sapphire (Al2O3), vanadium atom occupying an Al lattice site, net spin 1 μB at charge +1 and 2 μB at charge 0 by HISS (remark: this method missed its lab check) → charge-state transition level (+/0) referenced to the VBM 2.87 eV, charge-state transition level (+/0) under the CBM 6.57 eV
InAl3As4 [P-43m, no. 215], Rh_Al, an ordered alloy by r2SCAN with HSE06 band edges + a polaron self-interaction correction (remark: less sure for a partly filled d or f shell; may be too deep; a charge may not be stable) → charge-state transition level (+/0) referenced to the VBM 0.65 eV, charge-state transition level (+/0) under the CBM 1.50 eV
α-quartz SiO2 [P3221, no. 154], (Al_Si–Sn_Si) defect complex, net spin 0 μB at charge -1 and 1 μB at charge -2 by HISS (remark: the same atoms are lower as another defect; the pair isn't bound at some charges; this method missed its lab check) → charge-state transition level (-/2-) referenced to the VBM 8.23 eV, charge-state transition level (-/2-) under the CBM 0.75 eV
rhombohedral YOF [R-3m, no. 166], Ni_i by HSE06 hybrid DFT (remark: a lower state may be missing; less sure for a partly filled d or f shell; a charge may not be stable; the carriers may be the host's own; the host's gap may be too narrow; this method missed its lab check) → charge-state transition level (4+/3+) referenced to the VBM 0.18 eV, charge-state transition level (4+/3+) under the CBM 6.46 eV
single C atom adsorbed on a suspended 2H-MoS2 monolayer by r2SCAN+rVV10 (remark: at one charge the adatom has sunk in, nearly as a split interstitial; the same atoms are lower as another defect; such values missed their lab check) → charge-state transition level (+/0) referenced to the VBM 0.58 eV, charge-state transition level (+/0) under the CBM 1.19 eV, position of the +1/0 defect transition level relative to E_vac -5.58 eV
GaAlSb2 [P-4m2, no. 115], Bi_Ga, an ordered alloy by HSE06 hybrid DFT (remark: spin-orbit coupling matters here, and is left out; a charge may not be stable) → charge-state transition level (2+/+) referenced to the VBM 0.09 eV, charge-state transition level (2+/+) under the CBM 1.00 eV
C [Fd-3m, no. 227], W_C, net spin 1 μB at charge +1 and 2 μB at charge 0 by HSE06 hybrid DFT → charge-state transition level (+/0) referenced to the VBM 1.26 eV, charge-state transition level (+/0) under the CBM 4.04 eV
monoclinic HfO2 [P21/c, no. 14], (Ba_Hf–Nb_Hf) defect complex, in its lowest form at each charge by HSE06 hybrid DFT (remark: the pair may not be bound; not checked against measurements) → charge-state transition level (2-/3-) referenced to the VBM 5.06 eV, rate of change with pressure of ET − EV for the (-2/-3) level 27 meV/GPa, shift per unit pressure of the (-2/-3) trap depth measured from the conduction band edge, EC − ET -27 meV/GPa
4H-SiC, (B_C–V_Si) defect complex, on the hexagonal site of Si and the quasi-cubic site of C, net spin 0 μB at charge +3 and 1 μB at charge +2 by HISS (remark: it has rearranged away from the named sites; the spin is unsure; may be a broken-symmetry spin state; one charge is never the lowest (negative U); this method missed its lab check) → charge-state transition level (3+/2+) referenced to the VBM 1.10 eV, charge-state transition level (3+/2+) under the CBM 2.58 eV
β-Si3N4 [P63/m, no. 176], (B_Si–C_Si) defect complex, net spin 1 μB at charge -2 and 0 μB at charge -3 by DD-r2SCAN (remark: the pair isn't bound at some charges) → charge-state transition level (2-/3-) referenced to the VBM 5.35 eV, charge-state transition level (2-/3-) under the CBM 1.60 eV
cubic BAs [F-43m], interstitial Au by G₀W₀@r2SCAN + r2SCAN relaxation energies (remark: a lower state may be missing; not converged with the cell's size; spin-orbit coupling matters here, and is left out; less sure for a partly filled d or f shell; a charge may not be stable; not checked against measurements) → charge-state transition level (0/-) referenced to the VBM 1.62 eV
ZnO, Tc-for-Zn substitution, net spin 2 μB at charge +3 and 1 μB at charge +2 by HSE06 hybrid DFT (remark: the spin is unsure) → charge-state transition level (3+/2+) referenced to the VBM 1.31 eV, charge-state transition level (3+/2+) under the CBM 1.23 eV
vacancy–substitutional complex V_Se–Si_W in a freestanding 2H-WSe2 sheet by r2SCAN+rVV10+SOC (remark: such values missed their lab check) → charge-state transition level (+/0) referenced to the VBM -0.13 eV, charge-state transition level (+/0) under the CBM 1.54 eV, position of the +1/0 defect transition level relative to E_vac -5.22 eV, charge-state transition level (0/-) referenced to the VBM 0.78 eV, charge-state transition level (0/-) under the CBM 0.63 eV, position of the 0/-1 defect transition level relative to E_vac -4.31 eV
Al8SbAs7 [F-43m, no. 216], Pb_Al, an ordered alloy, on the 16e site with 4 As neighbours at a mean 2.48 Å by G₀W₀@r2SCAN + r2SCAN relaxation energies (remark: spin-orbit coupling matters here, and is left out; a charge may not be stable; not converged with the cell's size; not checked against measurements) → charge-state transition level (0/-) referenced to the VBM 1.78 eV
HfZrO4 [Pc, no. 7], Rh_Hf, net spin 1 μB at charge -4 and 0 μB at charge -5, in a metastable form at charge -4 by r2SCAN meta-GGA (remark: it has rearranged away from the named sites; one charge is never the lowest (negative U); this method missed its lab check) → charge-state transition level (4-/5-) referenced to the VBM 3.72 eV, charge-state transition level (4-/5-) under the CBM 0.74 eV
ceria (CeO2), Fe_i by r2SCAN with HSE06 band edges (remark: a lower state may be missing; less sure for a partly filled d or f shell; r2SCAN misplaces the host's 4f levels; a charge may not be stable; an unsure finite-size correction; the host's gap may be too narrow) → charge-state transition level (6+/5+) referenced to the VBM 0.28 eV, charge-state transition level (6+/5+) under the CBM 3.35 eV